transition-state theory on optB88-vdW//r²SCAN+rVV10 gives the reaction C7H18NSi* + H2O → SiMe3(NEt2) + OH* at a full inhibitor layer of (diethylamino)trimethylsilane (bound by SiMe3(NEt2) → SiC7H18N* + ½ H2; 1.9 per nm²) on bare Ru(0001) (1.57 nm² cell, gas at 10 Pa) (remark: r2SCAN+rVV10 missed its lab check on layers' densities and losses; includes a rearrangement of the surface; other bonds change too; the loss may only thin the layer) a log10 of the net rate per site in s⁻¹, ignoring competing reactions (150 °C) of -5.6, a log10 of the net rate per site in s⁻¹, ignoring competing reactions (250 °C) of -4.3, a log10 of the net rate per site in s⁻¹, ignoring competing reactions (350 °C) of -3.4 and a log10 of the net rate per site in s⁻¹, ignoring competing reactions (450 °C) of -2.7. transition-state theory on rev-vdW-DF2//r²SCAN+rVV10 gives the reaction O-[C3H9Si]* + MoCl5 → O-MoCl4* + [C3H9Si]Cl at a full inhibitor layer of (dimethylamino)trimethylsilane (bound by SiMe3(NMe2) + H* → SiC3H9* + C2H7N; 3.1 per nm²), less one molecule per cell, on hydroxylated (-111) surface of monoclinic HfO$_2$ with terminal and bridging OH coverages of 2.3 and 2.3 nm⁻², respectively (lateral cell area 1.31 nm², under 10 Pa of gas) (remark: not checked against measurements; other bonds change too; the reference layer relaxed to a lower form; with estimated vibrations) a log10 of the net rate per site in s⁻¹, ignoring competing reactions (250 °C) of -0.9, a log10 of the net rate per site in s⁻¹, ignoring competing reactions (400 °C) of -1.2 and a log10 of the net rate per site in s⁻¹, ignoring competing reactions (550 °C) of -1.3. transition-state theory on optB88-vdW//r²SCAN+rVV10 gives the reaction [C8H17S]* + Hf(NMe2)4 → NMe2* + [C8H17S]Hf(NMe2)3 (Hf(NMe2)4 = tetrakis(dimethylamido)hafnium) at a full inhibitor layer of 1-octanethiol (bound by OctSH → C8H17S* + ½ H2; 6.1 per nm²) on clean (110) surface of tungsten (lateral cell area 1.48 nm², under 10 Pa of gas) (remark: not checked against measurements; an inhibitor lifts off the surface, over an unknown barrier; from a constrained structure, not a true saddle; the final products' energy is unknown; with estimated vibrations) a log10 of the net rate per site in s⁻¹, ignoring competing reactions (150 °C) of -127.4, a log10 of the net rate per site in s⁻¹, ignoring competing reactions (250 °C) of -104.4 and a log10 of the net rate per site in s⁻¹, ignoring competing reactions (350 °C) of -88.7. rev-vdW-DF2//r²SCAN+rVV10 predicts that the reaction [C4H9S]* + Ru(EtCp)(NC4H4) → EtCp* + [C4H9S]Ru(NC4H4) (Ru(EtCp)(NC4H4) = (ethylcyclopentadienyl)(pyrrolyl)ruthenium) at a full inhibitor layer of butanethiol (bound by BuSH → C4H9S* + ½ H2; 6.1 per nm²), less one molecule per cell, on bare Cu(111) (1.48 nm² cell) (remark: not checked against measurements; an inhibitor lifts off the surface, over an unknown barrier; an unconfirmed saddle; includes a rearrangement of the surface; the top may be a constrained point on the way into the layer) has a transition-state energy (relative to the separated reactants) of 2.07 eV and an activation barrier (from the adsorbed state) of 2.61 eV.